A Zn atom (bonded to 4 O; 3.54 Å from the defect) at an O vacancy holding one H (charge +1; as H on metal; the missing O was bonded to 2 In, 1 Ga and 1 Zn; nearest metals Zn at 2.1 Å, Ga at 2.2 Å, In at 2.6 Å, In at 2.7 Å and Ga at 3.3 Å) in low-density non-crystalline InGaZnO₄ (mass density 4.75 g/cm³) was studied in HSE06 on r2SCAN geometries (remark: such values missed their lab check; a learned potential made the glass), where its ⁶⁷Zn quadrupolar coupling constant C_Q equals 35.3 MHz. Within HSE06 at r2SCAN's lattice, Si incorporated on the Hf sublattice in ZrHfO₄ (Pc, monoclinic) (polar orthorhombic phase, Hf and Zr in alternate (001) planes, charge 0, C1 symmetry, local vibrational mode: the highest of 3) (remark: its lab check passed, but had no case like this; the structure may be metastable in r2SCAN) is found to have a vibrational frequency in the harmonic approximation of 987 1/cm. An O atom (bonded to 1 Ga and 2 Zn; 3.08 Å from the defect) at an O vacancy (charge 0; the missing O was bonded to 1 Ga and 3 Zn; nearest metals Zn at 1.4 Å, Zn at 1.6 Å, Zn at 2.0 Å, Ga at 2.5 Å and Zn at 2.9 Å) in amorphous indium gallium zinc oxide with an atomic ratio of In:Ga:Zn = 1:3:6 was studied in HSE06 on r2SCAN geometries (remark: such values missed their lab check; a learned potential made the glass), where its NQCC C_Q for ¹⁷O equals 5.78 MHz. Within CCSD(T)//ωB97X-D3(BJ), gaseous AlMe2Cl (name: chlorodimethylaluminium (DMAC)) (remark: not checked against measurements) is found to have an adiabatic EA of 0.36 eV and a VDE (anion) of 1.27 eV. gaseous GaH2F⁺ (doublet, rearranged, cation of: fluorodihydridogallium) was studied in ωB97X-D3(BJ), where its zero-point energy correction equals 0.416 eV. Within PBEsol ΔSCF on r2SCAN+rVV10 geometries, a C atom (bonded to 3 H and N; one of 4 alike) of intact adsorbed SiH2(NMe2)2 on uncovered (111) face of CoSi₂ with a terminal silicon–cobalt–silicon trilayer (coverage 0.91 per nm²) (remark: not checked against measurements; partly dissociated, with a bond stretched by over 18%) is found to have a core-level C 1s binding-energy shift (relative to C bonded to 3 H and N in gaseous SiH2(NMe2)2, after adding the adsorbate-free surface's work function) of -0.77 eV. Within ωB97M-V//ωB97X-D3(BJ), GeHFCl₂⁻(g) → GeHFCl⁻(g) + Cl(g) (remark: not checked against measurements) is found to have a dissociation energy at 0 K of 2.45 eV. Within r2SCAN+rVV10, F-covered InP(110) at a coverage of 5.4 F atoms/nm², starting from the clean surface (1.47 nm² cell) (remark: a rebuilt layer, which a real surface needn't reach) is found to have a mean q_Bader(P) before modification, lifted surface P bonded to 6 added F atoms of -0.82 e and a Bader charge after modification (mean), lifted surface P bonded to 6 added F of 4.02 e.